First-principles data

When the (001) surface of Ge2Si3 [C2/m] (10.6 Å film, hydrogen-capped) is calculated with AM05 (remark: doubtful: it includes the strain energy of another functional's geometry), the excess energy per unit surface area vs. the bulk and free H2 molecules is 0.317 J/m2. We ran DFT-PBEsol on a (100) slab of orthorhombic Si1 Sn1 [#25] (10.5 Å film, hydrogen-capped) and found that its excess energy per unit surface area vs. the bulk and free H2 molecules is 0.228 J/m2. We ran PET-OMat-S (machine-learned potential) on a (001) slab of elemental silicon-III (10.0 Å film, hydrogen-capped) and found that its excess energy per unit surface area vs. the bulk and free H2 molecules is 0.024 J/m2. We ran DFT-r2SCAN on the (010) surface of SnGe2C3 [Imm2] (20.0 Å film, hydrogen-capped) and found that its excess energy per unit surface area vs. the bulk and free H2 molecules is -0.261 J/m2. We ran PBE+D3 on a (111) slab of diamond-cubic germanium [#227] (9.8 Å film, hydrogen-capped) and found that its excess energy per unit surface area vs. the bulk and free H2 molecules is 0.408 J/m2. When a (11-20) slab of trigonal Ge1 Si1 Sn2 [#156] (6.4 Å film, hydrogen-capped) is calculated with SevenNet-l3i5 (machine-learned potential), the excess energy per unit surface area vs. the bulk and free H2 molecules is 0.491 J/m2. We ran DFT-PBE on the (11-20) surface of SnGe [R-3m] (8.8 Å film, hydrogen-capped) and found that its excess energy per unit surface area vs. the bulk and free H2 molecules is 0.275 J/m2. We ran MACE-MPA-0 (machine-learned potential) on the (001) surface of SiGe [C2/c] (5.6 Å film, hydrogen-capped) and found that its excess energy per unit surface area vs. the bulk and free H2 molecules is 0.340 J/m2.